Computed values

| formula | case | theory | remark | result |
|---|---|---|---|---|
| a Si dangling bond (backed by one Ge, one O and one Si) with added S near the interface of HfO2/SiO2 on Si0.75Ge0.25(001) strained to Si | 0.6 Å into the Si0.75Ge0.25 from interface 1, the upper (001) face of Si0.75Ge0.25 against SiO2 | DFT (r2SCAN) | one site in one model; a metastable level in HSE06; a lower structure may be missing; the same calculation in HSE06 missed its lab check | defect transition level (0/-1) above E_V of Si0.75Ge0.25 0.10 eV |
| O vacancy near the SiO2/Si0.75Ge0.25(110) interface, Si0.75Ge0.25 coherently strained to Si | 5.5 Å from interface 2 in a-SiO2, coordinated by 2 Si | hybrid DFT (HSE06) | one site in one model; one charge is only metastable; not converged with the cell's size; this method missed its lab check | defect transition level (+2/+1) above E_V of Si0.75Ge0.25 -0.54 eV; CTL (+2/+1) depth below the Si0.75Ge0.25 CBM 1.43 eV; thermodynamic charge-state transition energy (+2/+1) measured from the valence band top of amorphous SiO2 3.32 eV; trap depth below the conduction band of amorphous SiO2, +2/+1 transition 4.15 eV; defect transition level (+2/0) above E_V of Si0.75Ge0.25 -1.11 eV; CTL (+2/0) depth below the Si0.75Ge0.25 CBM 2.01 eV |
| a Si vacancy near the interface of pseudomorphic Si0.75Ge0.25 on Si(001) | 4.8 Å into the Si from interface 1, at a site bonded to 4 Si | hybrid DFT (HSE06) | one site in one model; one charge is only metastable; this method missed its lab check | defect transition level (+2/+1) above E_V of Si0.75Ge0.25 -0.18 eV; CTL (+2/+1) depth below the Si0.75Ge0.25 CBM 1.09 eV; trap energy E_T − E_V for the +2/+1 transition, referenced to the Si valence band 0.08 eV; E_C − E_t (+2/+1, Si) 1.05 eV; defect transition level (+1/0) above E_V of Si0.75Ge0.25 -0.10 eV; CTL (+1/0) depth below the Si0.75Ge0.25 CBM 1.01 eV |